Simulation summary

a-Ta2O5 with a surface OH coverage of 4.7 per nm², reaction C5H7O2* + H2 → Hacac + H* at a full inhibitor layer of acetylacetone (enol) (bound by Hacac + OH* → C5H7O2* + H2O; 3.1 per nm²), lateral cell area: 1.27 nm²; r2SCAN+rVV10 (remark: one patch of a glass that a learned potential made; the slab has a lower form); length of the new H-Ta bond in the product: 1.84 Å